Simulation summary

When orthorhombic OSc<sub>3</sub>Sn in Cmcm is calculated with r2SCAN+rVV10, the atomic volume is 18 Å³/atom.
We ran r2SCAN+rVV10 on orthorhombic CuGaMg<sub>2</sub>S<sub>4</sub> in Pmn2<sub>1</sub> and found that its atomic volume is 20 Å³/atom.
When monoclinic Ba<sub>17</sub>Cr<sub>12</sub>S<sub>36</sub>Sr in C2 is calculated with HSE06, the atomic volume is 24 Å³/atom.
When Hf2InB in P63/mmc is calculated with r²SCAN, the atomic volume is 19 Å³/atom.